Calculated properties

BEEF-vdW on rescaled rev-vdW-DF2 geometries run on single W-for-Mo substitution 1.2 Å deep in the Si-terminated (101̄1) slab of hexagonal MoSi₂ (remark: the same calculation in rev-vdW-DF2 missed its lab check on pure metals) finished: formation energy of substitutional W on the Mo site (referenced to the elemental solids) = 0.49 eV, energy of segregation from the corresponding site 4.6 Å deep to this site (negative if favorable) = -0.02 eV
rev-vdW-DF2 run on substitutional W at a top-layer Al site of the Al-terminated Al₃Ti(110) surface (remark: this method missed its lab check on pure metals) finished: formation energy of substitutional W on the Al site (referenced to the elemental solids) = 2.53 eV, energy of segregation from the corresponding site 5.4 Å deep to this site (negative if favorable) = 1.01 eV
RPBE on rescaled rev-vdW-DF2 geometries run on As_Pt defect 4.0 Å beneath the Si-terminated (011) surface of PtSi, lattice constants ordered b < a < c (remark: the same calculation in rev-vdW-DF2 missed its lab check on pure metals) finished: As-on-Pt defect formation energy E_f (chemical potentials: gas-phase AsH₃ − 3/2 H₂ for As, elemental solid for Pt) = 2.76 eV
r²SCAN+rVV10 on rescaled rev-vdW-DF2 geometries run on Sn_Co defect 0.1 Å beneath the Co/Si-terminated (100) surface of CoSi, relaxed Sn position: off-site (remark: the same calculation in rev-vdW-DF2 missed its lab check on pure metals; the slab may have a lower magnetic state; the clean slab may be magnetic; metastable, as the impurity lies lower away from the site) finished: substitution energy (Sn taken from solid α-Sn, Co returned to ferromagnetic solid Co) = 0.22 eV
BEEF-vdW on rescaled rev-vdW-DF2 geometries run on S in place of one Pd atom 1.9 Å below the Pd(100) surface, S relaxes off the site (remark: the same calculation in rev-vdW-DF2 missed its lab check on pure metals) finished: E_sub (S from H₂S(g) − H₂(g), Pd to Pd(s)) = -0.27 eV, energy of segregation from the corresponding site 3.9 Å deep to this site (negative if favorable) = -0.36 eV
r²SCAN+rVV10 on rescaled rev-vdW-DF2 geometries run on hafnium incorporated at one lattice site of the aluminum plane that terminates the (001) surface of theta-phase CuAl₂ (remark: the same calculation in rev-vdW-DF2 missed its lab check on pure metals; run without spin, though it may be magnetic) finished: formation energy of substitutional Hf on the Al site (referenced to the elemental solids) = 0.13 eV, energy of segregation from the corresponding site 4.7 Å deep to this site (negative if favorable) = 0.53 eV
r²SCAN+rVV10 on rescaled rev-vdW-DF2 geometries run on P in place of one Mo atom 4.4 Å below the Mo(110) surface (remark: the same calculation in rev-vdW-DF2 missed its lab check on pure metals) finished: P-on-Mo defect formation energy E_f (chemical potentials: gas-phase PH₃ − 3/2 H₂ for P, elemental solid for Mo) = -0.01 eV
r²SCAN+rVV10 on rescaled rev-vdW-DF2 geometries run on one Cu atom filling a monovacancy 2.2 Å beneath the Nb(110) surface (remark: the same calculation in rev-vdW-DF2 missed its lab check on pure metals) finished: formation energy of substitutional Cu on the Nb site (referenced to the elemental solids) = 0.79 eV, energy of segregation from the corresponding site 4.6 Å deep to this site (negative if favorable) = 0.38 eV
RPBE on rescaled rev-vdW-DF2 geometries run on single As-for-Si substitution 2.8 Å deep in the Si/Ti-terminated C54-TiSi₂(131) slab, unit cell with a < b < c (remark: the same calculation in rev-vdW-DF2 missed its lab check on pure metals) finished: As-on-Si defect formation energy E_f (chemical potentials: gas-phase AsH₃ − 3/2 H₂ for As, elemental solid for Si) = -0.26 eV, energy of segregation from the corresponding site 4.6 Å deep to this site (negative if favorable) = 0.07 eV
r²SCAN+rVV10 on rescaled rev-vdW-DF2 geometries run on one C atom filling a monovacancy 4.3 Å beneath the Rh(111) surface, relaxed C position: off-site (remark: the same calculation in rev-vdW-DF2 missed its lab check on pure metals; the slab may have a lower magnetic state) finished: energy cost of replacing one rhodium atom by carbon, relative to gaseous CH₄ less 2 H₂ and to solid rhodium = 3.87 eV
r²SCAN+rVV10 on rescaled rev-vdW-DF2 geometries run on Ge in place of one Si atom in the top plane of the Si-terminated CoSi2(111) surface (remark: the same calculation in rev-vdW-DF2 missed its lab check on pure metals; the thin clean slab is slightly more stable with its upper planes slid) finished: formation energy of substitutional Ge on the Si site (referenced to the elemental solids) = 0.05 eV, energy of segregation from the corresponding site 6.1 Å deep to this site (negative if favorable) = -0.68 eV
RPBE on rescaled rev-vdW-DF2 geometries run on Ti in place of one Si atom 0.6 Å below the Ni-terminated δ-Ni2Si(100) surface, axes b < a < c (remark: the same calculation in rev-vdW-DF2 missed its lab check on pure metals; the clean slab may be magnetic) finished: formation energy of substitutional Ti on the Si site (referenced to the elemental solids) = 0.92 eV
RPBE on r²SCAN geometries run on W on Ru's site in amorphous Ru70Ta30, mean over sites (remark: not checked against measurements; a learned potential made the glass) finished: E_sub (vs. bulk W and bulk Ru) = 0.40 eV
BEEF-vdW on rescaled rev-vdW-DF2 geometries run on Cl in place of one Ni atom in the top plane of the ferromagnetic Ni(111) surface, relaxed Cl position: off-site (remark: the same calculation in rev-vdW-DF2 missed its lab check on pure metals; metastable, as the impurity lies lower away from the site) finished: substitution energy with Cl referenced to HCl(g) − ½ H₂(g) and Ni to ferromagnetic bulk Ni = -0.33 eV, energy of segregation from the corresponding site 4.0 Å deep to this site (negative if favorable) = -3.47 eV
BEEF-vdW on rescaled rev-vdW-DF2 geometries run on Sn in place of one Al atom 2.2 Å below the Al/Rh-terminated RhAl(110) surface (remark: the same calculation in rev-vdW-DF2 missed its lab check on pure metals) finished: energy to substitute tin for aluminum, with solid α-tin and solid aluminum as reservoirs = 1.90 eV, energy of segregation from the corresponding site 4.3 Å deep to this site (negative if favorable) = -0.24 eV
r²SCAN+rVV10 on rescaled rev-vdW-DF2 geometries run on Si-terminated NiSi₂(111) slab with Hf substituted at one Si site 3.0 Å below the surface (remark: the same calculation in rev-vdW-DF2 missed its lab check on pure metals) finished: formation energy of substitutional Hf on the Si site (referenced to the elemental solids) = -0.09 eV, energy of segregation from the corresponding site 4.6 Å deep to this site (negative if favorable) = -0.37 eV
r²SCAN+rVV10 on rescaled rev-vdW-DF2 geometries run on W_Ni defect 2.1 Å beneath the Al/Ni-terminated (110) surface of NiAl (remark: the same calculation in rev-vdW-DF2 missed its lab check on pure metals) finished: W-for-Ni substitutional energy E_subst (reference states: pure solid W, pure ferromagnetic solid Ni) = 2.85 eV, energy of segregation from the corresponding site 4.2 Å deep to this site (negative if favorable) = 0.26 eV
RPBE on rescaled rev-vdW-DF2 geometries run on (101̄0) face of ruthenium with one iodine atom incorporated substitutionally in its first atomic layer, relaxed I position: off-site (remark: the same calculation in rev-vdW-DF2 missed its lab check on pure metals; metastable, as the impurity lies lower away from the site) finished: substitution energy of I for Ru (I referenced to gas-phase HI minus ½ H₂, Ru to solid Ru) = -0.63 eV, energy of segregation from the corresponding site 4.6 Å deep to this site (negative if favorable) = -4.87 eV
r²SCAN+rVV10 on rescaled rev-vdW-DF2 geometries run on Ge_Ta defect 4.2 Å beneath the Si-terminated (101̄2) surface of TaSi₂ (remark: the same calculation in rev-vdW-DF2 missed its lab check on pure metals) finished: formation energy of substitutional Ge on the Ta site (referenced to the elemental solids) = 4.80 eV
BEEF-vdW on rescaled rev-vdW-DF2 geometries run on Hf_Nb defect 0.7 Å beneath the Si-terminated (101̄2) surface of NbSi₂ (remark: the same calculation in rev-vdW-DF2 missed its lab check on pure metals) finished: formation energy of substitutional Hf on the Nb site (referenced to the elemental solids) = 0.11 eV, energy of segregation from the corresponding site 4.1 Å deep to this site (negative if favorable) = -0.20 eV
BEEF-vdW on rescaled rev-vdW-DF2 geometries run on Nb_Si defect 2.5 Å beneath the Ni/Si-terminated (111) surface of NiSi, lattice constants ordered b < a < c (remark: the same calculation in rev-vdW-DF2 missed its lab check on pure metals; a whole plane shifted sideways, so it may depend on the slab's size) finished: formation energy of substitutional Nb on the Si site (referenced to the elemental solids) = 1.00 eV, energy of segregation from the corresponding site 4.9 Å deep to this site (negative if favorable) = -0.51 eV
RPBE on rescaled rev-vdW-DF2 geometries run on Ge_Mo defect 1.5 Å beneath the Si-terminated (110) surface of Mo₃Si, relaxed Ge position: off-site (remark: the same calculation in rev-vdW-DF2 missed its lab check on pure metals) finished: formation energy of substitutional Ge on the Mo site (referenced to the elemental solids) = 0.73 eV, energy of segregation from the corresponding site 4.1 Å deep to this site (negative if favorable) = -0.96 eV
BEEF-vdW on rescaled rev-vdW-DF2 geometries run on In in place of one Cu atom in the top plane of the Cu(111) surface (remark: the same calculation in rev-vdW-DF2 missed its lab check on pure metals) finished: In-on-Cu defect formation energy E_f (chemical potentials: gas-phase InH₃ − 3/2 H₂ for In, elemental solid for Cu) = -2.61 eV, energy of segregation from the corresponding site 4.1 Å deep to this site (negative if favorable) = -1.01 eV
RPBE on rescaled rev-vdW-DF2 geometries run on Mg_Ir defect 0.3 Å beneath the Al/Ir-terminated (110) surface of IrAl (remark: the same calculation in rev-vdW-DF2 missed its lab check on pure metals) finished: formation energy of substitutional Mg on the Ir site (referenced to the elemental solids) = 0.34 eV, energy of segregation from the corresponding site 4.4 Å deep to this site (negative if favorable) = -1.52 eV